1. Ti$_3$Mn$_2$Ag [P4/mmm]: r2SCAN Ti 3d PDOS per atom integrated over occupied states 2.9, occupied Ti 3d band center relative to the Fermi level -1.77 eV, Mn 3d PDOS per atom integrated over occupied states 6.0, occupied Mn 3d band center relative to the Fermi level -1.45 eV, Ag 4d PDOS per atom integrated over occupied states 9.8, occupied Ag 4d band center relative to the Fermi level -5.44 eV